| crystal | symmetry | system | theory | net moment [μB/atom] |
|---|---|---|---|---|
| Co6MoW | P-6m2 | +5.4% shear strain between [1-100] and [0001] | DFT-PBEsol | 0.19 |